DFT results

[revTPSS] ordered CrSeCl0.5I0.5 (Pmm2), atomically thin sheet, 1-layer slab (remark: doubtful): ionization energy = 6.16 eV
[r²SCAN+SOC] Ta4W (I4/m): atomic volume = 17.6 Å³ per atom
[GGA-PBEsol] ScRuIn(110) surface (I4mm), 11.8-Å-thick slab: WF = 4.21 eV
[GGA-PBEsol] LiCoC4O4 (P-43m), B substituting for C, 25% B: calculated widest band gap in the vicinity of the Fermi level = 2.341 eV, calculated ε(lowest unoccupied) − ε(highest occupied) = 0.000 eV
[HSE] Ca2Pd3Au (R-3m): N(E) within ~0.4 eV of EF = 0.311 states/eV per atom
[SCAN+rVV10] Sr2CaAg6(10-10) surface (P6/mmm), 14.1-Å-thick slab: WF = 3.33 eV
[optB88-vdW] Mg3Ir2RhSn3 (P-62m), neutral point defect Mg_Sn, 27-atom host supercell: N(E) within ~0.4 eV of EF = 0.444 states/eV per atom
[GGA-PBEsol] Mg3La4 (Cmmm), neutral Mg vacancy (site 1 of 2), 28-atom cell: N(E) within ~0.4 eV of EF = 1.393 states/eV per atom
[r²SCAN] L21 FeCo2Ge, point defect Ti_Fe, substituted fraction x = 1/8: unit-cell parameter a = 5.718 angstrom, average distance from the impurity site to the 8 nearest atoms = 2.510 angstrom, volumetric strain based on volume per atom = 0.748 %
[optB88-vdW] HfZr2N(010) surface (Immm), 10.9-Å-thick slab (remark: doubtful: it includes the strain energy of another functional's geometry): specific surface energy = 1.89 J/m^2
[r²SCAN] RuO2 (Pa-3), Cu substituting for Ru, 1 in 8: unit-cell parameter a = 4.837 angstrom, average distance from the impurity site to the 6 nearest atoms = 2.065 angstrom, volumetric strain based on volume per atom = -0.124 %
[LAK] InN (I4/mmm), neutral In vacancy, under -2.4% of biaxial strain in the (001) plane, 32-atom cell, In-rich (remark: doubtful: it includes the strain energy of another functional's geometry): ΔEf = 4.08 eV
[r²SCAN] Sc2IrPt (Cmmm), neutral Ir vacancy, 32-atom cell, from the pure elements: ΔEf = 1.69 eV
[GGA-PBEsol] ordered CdSi0.5Ge0.5P2 (I-4): formation energy per atom = -0.16 eV/atom
[r²SCAN+D3(BJ)+SOC] YIrSi (Pnma), neutral point defect V_Si, 24-atom host supercell: N(E) within ~0.4 eV of EF = 0.452 states/eV per atom
[mTASK] Y5Bi4Se (I4/m): N(E) within ~0.2 eV of EF = 0.197 states/eV per atom
[HSE] InAlS3 (R3c): calculated energy band gap = 2.58 eV
[HSE] Ni3InSn2 (P6/mmm), Ga substituting for In, 1 in 6: substitution energy = 0.03 eV
[HSE] PdGeBi(100) surface (C2/m), 8.8-Å-thick slab: N(E) within ~0.2 eV of EF = 0.297 states/eV per atom
[rMS-RPBEl] CrIr (Pmma), (100) surface, 6.3 Å film (remark: doubtful): WF = 4.77 eV
[GGA-PBEsol] IrCuAl2 (Cmme), neutral Cu-on-Al antisite (14-fold site), 32-atom cell, from the pure elements: ΔEf = 1.42 eV
[HSE] Mg4RhNi (P4/mmm), neutral point defect Mg_Rh, 24-atom host supercell: N(E) within ~0.4 eV of EF = 0.341 states/eV per atom
[HSE] InCdBr3 (Pnma), (001) surface, 15.1 Å film: ionization energy = 5.94 eV
[PBEsol+D3(BJ)] HgZn4S4Se (Imm2), (010) surface, 7.8 Å film (remark: doubtful: it includes the strain energy of another functional's geometry): specific surface energy = 0.77 J/m^2